First-principles data

Calculations on MgZnNI in Pnma with r²SCAN shifted to the HSE06 gap yield an index of refraction along a at a wavelength of 589 nm of 2.18, a refractive index along the b axis at 589 nm of 2.37 and a c-axis refractive index at 589 nm of 2.27.
With r²SCAN shifted to the HSE06 gap, we obtain for double perovskite LiNd₂IrO₆ a 589 nm index of refraction with vibration direction nearly normal to (001) of 2.25, a refractive index at 589 nm for light polarized at 9° to a of 2.16 and a refractive index along the b axis at 589 nm of 2.92.
Calculations on UO₂(H₂AsO₄)₂·H₂O in C2/c with r²SCAN+rVV10 shifted to the HSE06 gap yield a refractive index along the b axis at 589 nm of 1.70, a refractive index at 589 nm for light polarized at 19° to a of 1.70 and a refractive index at 589 nm at 16° to the c axis of 1.82.
With r²SCAN shifted to the HSE06 gap, we obtain for AgCmS₂ in P2₁/c a refractive index at 589 nm at 30° to the c axis of 3.03, a refractive index along the b axis at 589 nm of 3.12 and a refractive index at 589 nm for light polarized at 18° to a of 3.16.